## V$_{3}$CAs (space group Cmcm), r2SCAN structure, axes a < c < b
PBEsol results
a-axis ρ₀λ figure of merit in the constant-mean-free-path approximation: 10.6 ×10⁻¹⁶ Ω m²
ρ₀λ product along b (constant mean free path approximation): 16.8 ×10⁻¹⁶ Ω m²
ρ₀λ product along c (constant mean free path approximation): 10.7 ×10⁻¹⁶ Ω m²
product of bulk resistivity and electron mean free path ρ$_{0λ}$ (constant λ, conductivity averaged over directions): 12.1 ×10⁻¹⁶ Ω m²

## hydroxylated α-quartz SiO$_{2}$(0001) (9.7 geminal OH/nm²), C atom (in C11H25HfN3; bonded to 3 H and N; 3.0 Å above the adsorbate-free surface's top heavy atom; one of 5 alike) of reacted HfCp(NMe2)3 (turned into C11H25HfN3 (with H2 from the slab, on O)), coverage 0.70 per nm²
r2SCAN+rVV10 results
remark: other products may be lower
C–H bond length: 1.09 Å
C–N bond length: 1.47 Å

## copper (110) surface, bare before adsorption, with 22.3 × 10¹⁴ O atoms/cm² adsorbed, reaction O(g) → O(surface), 0.72 nm² cell
rev-vdW-DF2//r2SCAN+rVV10 results
remark: r2SCAN+rVV10 missed its lab check; a rebuilt layer, which a real surface needn't reach; r2SCAN+rVV10's magnetism here may be an artefact
average reaction energy from zero to this coverage: -4.53 eV

## HCl(ads) → Cl(ads) + H(ads) on Mo(110) at 10.7 nm⁻² O precoverage, 1.12 nm² cell
optB88-vdW//rev-vdW-DF2 results
remark: the same calculation in rev-vdW-DF2 missed its lab check on clean surfaces' barriers; the layer has a lower arrangement that the search missed; any barrier to entering the layer is left out; the saddle is mainly another motion than the bond's breaking
transition-state energy referenced to the vapor-phase reactant: -0.19 eV

## a-InGaZnO (In:Ga:Zn = 2:1:1), In atom (neighbours O at 2.11, 2.17, 2.17, 2.18 and 2.21 Å; nearest metal Ga at 3.11 Å; 2.64 Å from the defect) at an O vacancy holding one H (charge 0; as H on metal; the missing O was bonded to 3 In and 1 Zn; nearest metals Ga at 1.7 Å, In at 1.8 Å, In at 2.3 Å, Zn at 2.9 Å and In at 3.6 Å)
LAK on r2SCAN geometries results
remark: not checked against measurements; a learned potential made the glass; the isotropic part lacks core polarization; this form is never the stable one in HSE06
¹¹⁵In isotropic hyperfine coupling constant: 119 MHz
principal hyperfine parameter A$_{ii}$ of ¹¹⁵In (smallest in magnitude): 114 MHz
intermediate-magnitude principal value of the ¹¹⁵In hyperfine tensor: 115 MHz
largest-magnitude principal value of the ¹¹⁵In hyperfine tensor: 127 MHz

## a-InGaZnO (In:Ga:Zn = 1:2:1), O atom (bonded to 1 In, 2 Ga and 1 Zn at 1.85 to 2.49 Å), defect-free, quenched sample 3
r2SCAN results
remark: such values missed their lab check; a learned potential made the glass
¹⁷O quadrupolar coupling constant C_Q: 2.22 MHz
EFG asymmetry parameter η: 0.69

## zinc-blende GaP (space group F-43m), Sb on P's site, neutral
r2SCAN results
distance between Sb and its 4 nearest Ga neighbours: 2.56 Å
radial force constant k$_{r}$ between Sb and each of its 4 nearest Ga neighbours: 7.3 eV/Å²

## gaseous ZnMe(OH), name: hydroxo(methyl)zinc
ωB97M-V//ωB97X-D3(BJ) results
remark: not checked against measurements; more diffuse functions might bind the anion more; the ion is at best metastable
EA (adiabatic): -0.26 eV
anion vertical detachment energy: 0.04 eV

## aqueous [Ta(OH)$_{3}$(H$_{2}$O)$_{3}$]²⁺ ion, distorted octahedral, singlet
ωB97M-V/SMD//B3LYP-D4 with no outer waters results
E(HOMO): -12.051 eV
LUMO level (possibly a diffuse orbital): 0.318 eV
Gibbs energy of solvation in a continuum solvent: -1022.1 kJ/mol
μ about the COM: 14.50 D

## isolated system of one neutral iron atom and one neutral tungsten atom, lowest electronic state found, head-on collision, by centre-of-mass energy
scalar-relativistic MP2 results
remark: not checked against measurements
distance of closest approach at 300 eV: 0.838 Å
distance of closest approach at 1000 eV: 0.637 Å
distance of closest approach at 3000 eV: 0.4624 Å

## bare, unpassivated NiSi(010) (space group No. 62, Pnma setting, b shortest), adsorbed atomic F, coverage 0.89 per nm²
r2SCAN on r2SCAN+rVV10 geometries results
remark: the thin slab distorts; the surface is metastable, as it has a lower form
adsorbate-modified work function: 4.93 eV

## wurtzite AlN (space group P63mc), interstitial C, charge +1, spin 1/2, about Cs symmetry, nucleus: Al with 4 N at 1.85 to 1.91 Å, 1.91 Å from the atom with the most spin
HSE06 results
²⁷Al C$_{Q}$: 16.8 MHz
EFG asymmetry parameter η: 0.22
Voronoi spin population of the atom: 0.010 electrons
net s-electron spin within the atom's projector augmented-wave sphere: -0.001 electrons
atomic p spin population ρ$_{p}$ (PAW sphere): -0.001 electrons
d contribution to the site's PAW-sphere spin magnetisation: 0.003 electrons

## CaSi2 (space group R-3m), stoichiometric crystal
PBEsol + transition-state theory with r2SCAN vibrations results
remark: the same calculation in r2SCAN missed its lab check on diffusion in compounds; a lower path may exist
E$_{a}$ of Si net-transport diffusivity (not tracer) at 300 °C, ⊥ c: 1.13 eV
common logarithm of the basal-plane net-transport diffusivity (not the tracer value) of silicon in cm²/s at 100 °C: -16.7
common logarithm of the basal-plane net-transport diffusivity (not the tracer value) of silicon in cm²/s at 300 °C: -11.4
common logarithm of the basal-plane net-transport diffusivity (not the tracer value) of silicon in cm²/s at 400 °C: -9.9

## amorphous In-Ga-Zn oxide (In:Ga:Zn = 3:1:2), In atom (neighbours O at 2.08, 2.09, 2.12, 2.19 and 2.33 Å; nearest metal Ga at 3.15 Å; 2.22 Å from the defect) at an O vacancy (charge +1; the missing O was bonded to 4 In; nearest metals In at 1.9 Å, In at 2.2 Å, In at 2.3 Å, In at 2.4 Å and Ga at 3.4 Å)
r2SCAN results
remark: not checked against measurements; a learned potential made the glass; it may ionize in a larger cell; this method's Ga and In couplings were 30 to 70% too small in two measured radicals; the isotropic part lacks core polarization
¹¹⁵In isotropic hyperfine coupling constant: 108 MHz
principal hyperfine parameter A$_{ii}$ of ¹¹⁵In (smallest in magnitude): 102 MHz
intermediate-magnitude principal value of the ¹¹⁵In hyperfine tensor: 105 MHz
largest-magnitude principal value of the ¹¹⁵In hyperfine tensor: 116 MHz

## electron-induced dipolar dissociation of gaseous CFClBr into Cl⁻ and CFBr⁺
ωB97M-V//ωB97X-D3(BJ) results
remark: not checked against measurements
reaction threshold energy from thermochemistry at 0 K: 8.81 eV

## the reaction CCHCHCHC* → CCHCHCC* + H* on Rh(211)
rev-vdW-DF2 results
remark: this method missed its lab check
forward barrier E$_{a}$,fwd, referenced to the adsorbed reactant: 1.03 eV

## amorphous InGaZnO$_{4}$ (a-InGaZnO$_{4}$), O atom (bonded to 1 In, 1 Ga and 2 Zn; 2.61 Å from the defect) at interstitial H (charge -1; as H on metal; nearest metals Ga at 1.6 Å, Zn at 1.8 Å, Zn at 2.9 Å, Ga at 3.1 Å and Zn at 3.5 Å)
HSE06 on r2SCAN geometries results
remark: such values missed their lab check; a learned potential made the glass; usually not the lowest form at this charge; includes a lasting rearrangement of the glass
¹⁷O quadrupolar coupling constant C_Q: -1.63 MHz

## reaction CH$_{3}$CH$_{2}$CH$_{3}$(a) → CH$_{3}$CH$_{2}$CH$_{2}$(a) + H(a) on δ-Ni$_{2}$Si(100), Ni termination, b < a < c axis convention
harmonic transition-state theory on RPBE//rev-vdW-DF2 results
log10(k$_{rev}$/s⁻¹) at 300 °C, per site at unit coverages: 9.4
log10 of the reactive sticking coefficient at 300 °C: -11.9

## reaction MoO* → Mo* + O* on Mo/N-terminated β-Mo2N(001)
harmonic transition-state theory on r2SCAN+rVV10//rev-vdW-DF2 results
remark: the same calculation in rev-vdW-DF2 missed its lab check on barriers; the saddle has no imaginary mode on a rigid slab
log10(k$_{f}$/s⁻¹) at 200 °C: 1.1
log10(k$_{f}$/s⁻¹) at 300 °C: 3.2
log10(k$_{f}$/s⁻¹) at 400 °C: 4.7
log10(k$_{rev}$/s⁻¹) at 300 °C, per site at unit coverages: 10.4

## calcium- and zirconium-codoped wurtzite AlN, with 8.33% and 8.33% of cation sites occupied, respectively, (0001) film at +3% biaxial strain, one quasi-random Al40Ca4Zr4N48 cell
r2SCAN+rVV10 results
remark: not checked against measurements
longitudinal sound velocity v$_{33}$^D: 9.04 km/s

## interstitial H near the a-Al$_{2}$O$_{3}$/a-InGa$_{3}$Zn$_{2}$O$_{8}$ interface, 1.9 Å into the amorphous Al2O3 from interface 1, bonded to 1 O at charge +1, bonded to 1 Ga at charge -1, Fermi level at the VBM of amorphous InGa3Zn2O8, against H2 molecules
r2SCAN results
remark: one site in one model; its depth differs with its charge; not checked against measurements
formation energy of the -1 charge state: 3.17 eV

## bare W(110), one impact of a neutral 25 eV F atom, incident along the normal, on a line that passes 0.87 Å from W at the top and 0.84 Å from W 2.1 Å below the top, slab at 0 K, at the moment of the greatest force on the projectile
PBEsol on r2SCAN geometries results
remark: not checked against measurements; one trajectory, not a mean
P.E. w.r.t. the resting slab and a non-interacting projectile: 11.99 eV

## TiSi (space group Pnma), Ni substitutional on Ti
r2SCAN + defect scattering theory results
remark: not checked against measurements; only the initial slope, as a whole at.% may add far less
average residual resistivity per at.% over crystal directions, dilute limit: 164 μΩ cm per at.%
dρ_0,a/dc (c → 0): 168 μΩ cm per at.%
dilute-limit defect resistivity per at.% for current along b: 151 μΩ cm per at.%
dilute-limit defect resistivity per at.% for current along c: 172 μΩ cm per at.%

## amorphous Ga-Zn-O with Ga:Zn = 2:1, O atom (bonded to 2 Ga and 1 Zn; 2.75 Å from the defect) at an O vacancy holding one H (charge +1; as H on metal; the missing O was bonded to 3 Ga; nearest metals Ga at 1.9 Å, Ga at 2.4 Å, Ga at 2.6 Å, Ga at 3.0 Å and Zn at 3.3 Å)
LAK on r2SCAN geometries results
remark: such values missed their lab check; a learned potential made the glass; includes a lasting rearrangement of the glass
¹⁷O quadrupolar coupling constant C_Q: 4.17 MHz

## near-surface diffusion of atomic C into the Pd(111) slab, 1.7 C atoms/nm², from its most stable site on the surface to that up to 2.15 Å deep
BEEF-vdW + harmonic transition-state theory on rescaled rev-vdW-DF2 geometries and vibrations results
log10 of the rate coefficient in 1/s at 200 °C: 10.9
log10 of the rate coefficient in 1/s at 300 °C: 11.2
log10 of the rate coefficient in 1/s at 400 °C: 11.5

## pristine (0001) facet of Ru, ordered monolayer of the carboxylic acid C5H10O2 (R-COOH → RCOO* + ½ H2, R = butyl), 4.54 molecules per nm², 2 per cell
rev-vdW-DF2 results
number of gauche dihedrals in the tail chains: 0 per cell
average number of molecule–surface bonds: 2 per molecule
avg. bond length, adsorbate O to substrate Ru: 2.09 Å

## gaseous ZnH(NH2), name: amidohydridozinc
ωB97X-D3(BJ) results
Zn–H distance (center to ligand): 1.523 Å
distance between Zn and N: 1.816 Å
H–Zn–N angle: 177 °

## isolated system of one neutral phosphorus atom and one neutral gallium atom, lowest electronic state found
scalar-relativistic r2SCAN results
energy of the highest occupied orbital at an internuclear distance of 1.8 Å: -5.70 eV
energy of the highest occupied orbital at an internuclear distance of 2 Å: -5.50 eV

## product complex of the gas-phase protolysis CoCp2 + N2H4 → Co(NH2NH)Cp + CpH, doublet
ωB97X-D3(BJ) results
scissile Co–C bond distance: 3.55 Å
Mayer bond order of the Co–C bond broken in the reaction: 0.00
scissile H–N bond distance: 2.51 Å
Mayer bond order of the H–N bond broken in the reaction: 0.00
cobalt–nitrogen distance for the bond that the reaction forms: 1.85 Å
MBO(Co–N) for the bond formed during the reaction: 1.41

## ZnO with 66.7% cation-site Mg doping in the layered-hexagonal (h-BN-type) phase, layers held planar, stress-free, one quasi-random Mg32Zn16O48 cell
r2SCAN results
remark: not checked against measurements
lattice parameter a: 3.471 Å
unit-cell edge c: 4.251 Å

## electron-induced dipolar dissociation of gaseous SbFCl into Cl⁻ and SbF⁺
B2GP-PLYP-D3(BJ)//ωB97X-D3(BJ) results
remark: not checked against measurements
reaction threshold energy from thermochemistry at 0 K: 8.34 eV

## otherwise H-covered Si(001)-2×1, reaction Si2H6(g) → SiH3* + SiH3* (dissociative adsorption; SiH3 goes to the Ge atom and SiH3 to the Si atom) at neighbouring atoms of two dimers in one row (bare Si and bare Ge), 2.36 nm² cell
transition-state theory on r2SCAN+rVV10 results
remark: this method missed its lab check on barriers
log10 of the rate constant in s⁻¹ from the adsorbed state at 800 °C: 10.4
log10 of the rate constant in s⁻¹ from the adsorbed state at 1000 °C: 10.7